First-principles data

Crystal, Space group, System, Functional, Remark, Result, observed
K₃P, P6₃/mmc, -, GGA-PBEsol, -, single-crystal elastic constant C33 35.24 GPa; single-crystal elastic constant C44 5.52 GPa; Poisson's ratio νH in the Hill approximation 0.304; polycrystalline longitudinal sound velocity 3.712 km/s; shear sound speed (polycrystalline) 1.969 km/s; elastic Debye temperature θD 201.7 K, -
kesterite Cu2ZnSnSe4, I-4, -, TM, doubtful: it includes the strain energy of another functional's geometry, E_f -0.31 eV atom⁻¹, "formation enthalpy -391.91 kJ/mol, or -0.50773 eV/atom (298 K, calorimetry from elements)"
layered hexagonal MgMoN₂, -, -, PET-OMAD-S (machine-learned potential), without LO-TO splitting, top zone-centre optical mode 792 cm^-1, -
CdKSb, P6₃/mmc, -, rSCAN, -, E_f -0.49 eV atom⁻¹, -
CdMgS2, Pmn21, -1.2% uniaxial strain along [001], GGA-PBEsol, without LO-TO splitting, top zone-centre optical mode 348 cm^-1, -
Ga2Al3P5, I-4m2, -, PET-OMat-S+D3(BJ) (machine-learned potential), without LO-TO splitting, top zone-centre optical mode 477 cm^-1, -
AgCNO, Cmcm, +2% (100) biaxial strain, LDA, doubtful: it relaxed to a cell whose proportions differ from the given one's by over 8%, strain energy per atom 2.265 meV/atom; mean in-plane normal stress in the tension-positive convention 1.542 GPa, -
Ti6PdPt, Pm-3, -, SCAN+rVV10, -, E_f -0.66 eV atom⁻¹, -
F₆K₂PbSn, Pm, -, PET-MAD-S 1.6+D3(BJ) (machine-learned potential), -, bulk elastic modulus 18 GPa, -
LaPdSi, P-6m2, -, r²SCAN, -, E_f -0.97 eV atom⁻¹, -
GaOPS₃, P1, "under uniaxial strain of +2.4% in the [001] direction, other dimensions fixed", HSE, -, computed band gap 4.17 eV, -
Ir₂VZn, P4/mmm, -1% (001) biaxial strain, GGA-PBEsol, without LO-TO splitting, top zone-centre optical mode 290 cm^-1, -
F₅MoNa₂, P4/mmm, -, r²SCAN, not the ground state, magnetic moment 0.38 μ_B/atom, -
Hf₅S₆Ti, P-62m, +2% (0001) biaxial strain, PBEsol+DMFT, -, long-time d-shell moment in the paramagnet (maximum over sites) 0.000 Bohr magnetons; maximum short-time (τ = 0) d-shell moment 1.578 Bohr magnetons; mass enhancement m*/m 1.041, -
Br₄CdV, C2/m, -, r2SCAN0, -, computed band gap 4.24 eV, -
AlGa₂N₅Sb₂, R3m, -, PET-OMat-S (machine-learned potential), -, E_f -0.09 eV atom⁻¹, -
Sr2ThLi2Se5, C2/m, -, SevenNet-l3i5 (machine-learned potential), without LO-TO splitting, top zone-centre optical mode 335 cm^-1, -
Ni₂YZn, R-3m, -, GGA-PBEsol, -, volume per atom 16.0 Å³/atom, -
fergusonite LuNbO₄, C2/c, uniaxial strain ε = +0.8% along [100], MACE-MPA-0+D3(BJ) (machine-learned potential), -, "strain energy per atom 0.426 meV/atom; σ (uniaxial, tension positive) 1.395 GPa", -
Ag2SnSTeSe, Cc, -, AM05, -, enthalpy of mixing ΔH_mix from the Cmc21 end members Ag₂SnSSe₂ and Ag₂SnSTe₂ 1.598 meV/atom, -
AlLa₃Mg₃Zn₂, P-62m, -, GGA-PBEsol, -, single-crystal elastic constant C33 83.99 GPa; single-crystal elastic constant C44 39.28 GPa; Poisson's ratio νH in the Hill approximation 0.289; polycrystalline longitudinal sound velocity 4.040 km/s; shear sound speed (polycrystalline) 2.202 km/s; elastic Debye temperature θD 251.2 K, -
fcc Al, -, strained +3.38% in shear between [001] and [110], LDA, -, computed band gap 0.00 eV, "unstrained Al (Fm-3m): band gap 0 eV (a metal, no gap)"
CaCuLaPt, Amm2, -, HSE, -, computed band gap 0.00 eV, -
AlCdSbSe, R3m, -1.2% (0001) biaxial strain, r²SCAN, -, εzz (z normal to the (0001) plane) 0.775 %, -
Al₃Ga₂N₂P₃, R3m, -, r²SCAN, -, ρ 3.459 g/cm3; average nearest-neighbor distance 2.116 Å; lattice constant a 3.577 Å; c 44.35 Å; avg. NN distance at the N site (4 neighbors) 2.079 Å, -
CdCu₂SSnTe₃, Cm, -, rev-vdW-DF2, -, density of states within about 0.4 eV of the Fermi energy 0.137 states/eV per atom, -
RuIr5, Cmmm, "+3% biaxial strain in the (001) plane, other dimensions held", r²SCAN, -, wavenumber of the lowest-lying optical phonon at the Brillouin zone centre (negative if imaginary) 95.48 cm^-1, -
Al3Ga2P3Se3, Pmm2, -, rSCAN, -, E_f -0.78 eV atom⁻¹, -
O₄PtSi, Cmmm, -, GGA-PBEsol, -, volume per atom 9.3 Å³/atom, -
Os₃RuSe₈, R-3, -, PET-OMAD-S (machine-learned potential), -, E_f -0.31 eV atom⁻¹, -
Cs₂F₆GaRb, Fm-3m, -, TM, -, computed band gap 6.35 eV, -
O₆SrW₂, C2/m, "(001) biaxial strain, ε∥ = -1.5%, ε⊥ = 0", r²SCAN, -, mean in-plane normal stress in the tension-positive convention -5.634 GPa, -